DFT results

Crystal	Space group	Functional	Remark	Result	observed
beta-BiNbO4	-	Boltzmann equation in r2SCAN	-	proportion of κ_L due to wave-like phonon tunnelling at 300 K (Boltzmann equation, r2SCAN) 32.81 %; max/min LTC anisotropy at 300 K (DFT-r2SCAN + BTE) 1.23; worst-direction phonon thermal conductivity k_ph at 300 K (Boltzmann transport, r2SCAN) 1.68 W/m·K; average phonon broadening relative to mode frequency at 300 K from the BTE with the r2SCAN functional 4.24 %; avg. lattice thermal conductivity (LTC) at 300 K with the r2SCAN meta-GGA 1.87 W/m·K	-
monoclinic neodymium bismuth sulfide (NdBi3S6)	P21/m	Boltzmann equation in r2SCAN+rVV10	-	proportion of κ_L due to wave-like phonon tunnelling at 300 K (Boltzmann equation, r2SCAN) 15.04 %; max/min LTC anisotropy at 300 K (DFT-r2SCAN + BTE) 3.12; worst-direction phonon thermal conductivity k_ph at 300 K (Boltzmann transport, r2SCAN) 0.88 W/m·K; average phonon broadening relative to mode frequency at 300 K from the BTE with the r2SCAN functional 3.17 %; average κ_lat (r2SCAN+vdW, 300 K) 1.62 W/m·K	-
chlormanganokalite (K4MnCl6)	-	Boltzmann equation in r2SCAN	-	proportion of κ_L due to wave-like phonon tunnelling at 300 K (Boltzmann equation, r2SCAN) 41.00 %; average phonon broadening relative to mode frequency at 300 K from the BTE with the r2SCAN functional 6.70 %	-
tetragonal potassium indium telluride (KInTe2)	I4/mcm	Boltzmann equation in r2SCAN+rVV10	-	proportion of κ_L due to wave-like phonon tunnelling at 300 K (Boltzmann equation, r2SCAN) 3.36 %; max/min LTC anisotropy at 300 K (DFT-r2SCAN + BTE) 2.82; worst-direction phonon thermal conductivity k_ph at 300 K (Boltzmann transport, r2SCAN) 1.10 W/m·K; average phonon broadening relative to mode frequency at 300 K from the BTE with the r2SCAN functional 2.38 %; BTE-calculated mean phonon thermal conductivity κ_ph at 300 K using the r²SCAN functional 1.76 W/m·K	-
In2(CN2)3	R-3c	Boltzmann equation in r2SCAN	-	proportion of κ_L due to wave-like phonon tunnelling at 300 K (Boltzmann equation, r2SCAN) 9.45 %; max/min LTC anisotropy at 300 K (DFT-r2SCAN + BTE) 1.93; worst-direction phonon thermal conductivity k_ph at 300 K (Boltzmann transport, r2SCAN) 3.41 W/m·K; mean phonon Γ/ω (r2SCAN, 300 K) 2.5 %; avg. lattice thermal conductivity (LTC) at 300 K with the r2SCAN meta-GGA 4.47 W/m·K	-
rhombohedral C60 polymer (C)	-	Boltzmann equation in r2SCAN+rVV10	-	proportion of κ_L due to wave-like phonon tunnelling at 300 K (Boltzmann equation, r2SCAN) 0.20 %; average phonon broadening relative to mode frequency at 300 K from the BTE with the r2SCAN functional 0.13 %; average κ_lat (r2SCAN+vdW, 300 K) 143.4 W/m·K	C (diamond, Fd-3m): thermal conductivity 2000 W/(m K)
tetragonal magnesium cadmium zinc oxide (Mg2CdZnO4)	I-42m	Boltzmann equation in r2SCAN	-	proportion of κ_L due to wave-like phonon tunnelling at 300 K (Boltzmann equation, r2SCAN) 1.14 %; max/min LTC anisotropy at 300 K (DFT-r2SCAN + BTE) 1.77; worst-direction phonon thermal conductivity k_ph at 300 K (Boltzmann transport, r2SCAN) 14.43 W/m·K; average phonon broadening relative to mode frequency at 300 K from the BTE with the r2SCAN functional 0.87 %; avg. lattice thermal conductivity (LTC) at 300 K with the r2SCAN meta-GGA 21.8 W/m·K	-
TlBaIO6	P312	Boltzmann equation in r2SCAN	-	proportion of κ_L due to wave-like phonon tunnelling at 300 K (Boltzmann equation, r2SCAN) 7.39 %; max/min LTC anisotropy at 300 K (DFT-r2SCAN + BTE) 1.27; worst-direction phonon thermal conductivity k_ph at 300 K (Boltzmann transport, r2SCAN) 1.83 W/m·K; average phonon broadening relative to mode frequency at 300 K from the BTE with the r2SCAN functional 2.82 %; avg. lattice thermal conductivity (LTC) at 300 K with the r2SCAN meta-GGA 2.16 W/m·K	-
antiperovskite Li3OBr	Pm-3m	Boltzmann equation in r2SCAN	-	proportion of κ_L due to wave-like phonon tunnelling at 300 K (Boltzmann equation, r2SCAN) 7.74 %; max/min LTC anisotropy at 300 K (DFT-r2SCAN + BTE) 1.00; worst-direction phonon thermal conductivity k_ph at 300 K (Boltzmann transport, r2SCAN) 5.11 W/m·K; average phonon broadening relative to mode frequency at 300 K from the BTE with the r2SCAN functional 4.06 %; avg. lattice thermal conductivity (LTC) at 300 K with the r2SCAN meta-GGA 5.11 W/m·K	-
LN-type ZnSnO3	-	Boltzmann equation in r2SCAN	-	proportion of κ_L due to wave-like phonon tunnelling at 300 K (Boltzmann equation, r2SCAN) 5.13 %; max/min LTC anisotropy at 300 K (DFT-r2SCAN + BTE) 1.15; worst-direction phonon thermal conductivity k_ph at 300 K (Boltzmann transport, r2SCAN) 7.63 W/m·K; average phonon broadening relative to mode frequency at 300 K from the BTE with the r2SCAN functional 2.31 %; BTE-calculated mean phonon thermal conductivity κ_ph at 300 K using the r²SCAN functional 8.00 W/m·K; isotropically averaged lattice contribution to the thermal conductivity for a crystallite size of 20 nm at 300 K (DFT, r2SCAN) 3.18 W/m·K	-
orthorhombic niobium palladium selenide (Nb2Pd3Se8)	Pbam	Boltzmann equation in r2SCAN	-	proportion of κ_L due to wave-like phonon tunnelling at 300 K (Boltzmann equation, r2SCAN) 1.12 %; max/min LTC anisotropy at 300 K (DFT-r2SCAN + BTE) 10.35; worst-direction phonon thermal conductivity k_ph at 300 K (Boltzmann transport, r2SCAN) 2.00 W/m·K; average phonon broadening relative to mode frequency at 300 K from the BTE with the r2SCAN functional 0.71 %; BTE-calculated mean phonon thermal conductivity κ_ph at 300 K using the r²SCAN functional 8.56 W/m·K	-
orthorhombic Cr1 F1 O1	Pmmn	Boltzmann equation in r2SCAN+rVV10	-	proportion of κ_L due to wave-like phonon tunnelling at 300 K (Boltzmann equation, r2SCAN) 0.25 %; mean relative phonon linewidth at 300 K (dispersion-corrected r2SCAN) 0.6 %	-
monoclinic Cl3 Se1 W1	C2/m	Boltzmann equation in r2SCAN+rVV10	relaxed again to an a axis 11% shorter than its try's	proportion of κ_L due to wave-like phonon tunnelling at 300 K (Boltzmann equation, r2SCAN) 2.26 %; average phonon broadening relative to mode frequency at 300 K from the BTE with the r2SCAN functional 1.54 %	-
tetragonal Sr2MgWO6	-	Boltzmann equation in r2SCAN	-	proportion of κ_L due to wave-like phonon tunnelling at 300 K (Boltzmann equation, r2SCAN) 15.61 %; max/min LTC anisotropy at 300 K (DFT-r2SCAN + BTE) 1.22; worst-direction phonon thermal conductivity k_ph at 300 K (Boltzmann transport, r2SCAN) 2.54 W/m·K; mean phonon Γ/ω (r2SCAN, 300 K) 3.6 %; BTE-calculated mean phonon thermal conductivity κ_ph at 300 K using the r²SCAN functional 2.73 W/m·K	-
monoclinic K2 S3 Te1	P21/c	Boltzmann equation in r2SCAN	-	proportion of κ_L due to wave-like phonon tunnelling at 300 K (Boltzmann equation, r2SCAN) 26.78 %; max/min LTC anisotropy at 300 K (DFT-r2SCAN + BTE) 1.67; worst-direction phonon thermal conductivity k_ph at 300 K (Boltzmann transport, r2SCAN) 0.48 W/m·K; average phonon broadening relative to mode frequency at 300 K from the BTE with the r2SCAN functional 5.18 %; avg. lattice thermal conductivity (LTC) at 300 K with the r2SCAN meta-GGA 0.60 W/m·K	-
chalcopyrite CdSnAs2	-	Boltzmann equation in r2SCAN+rVV10	-	proportion of κ_L due to wave-like phonon tunnelling at 300 K (Boltzmann equation, r2SCAN) 1.61 %; average phonon broadening relative to mode frequency at 300 K from the BTE with the r2SCAN functional 1.27 %	-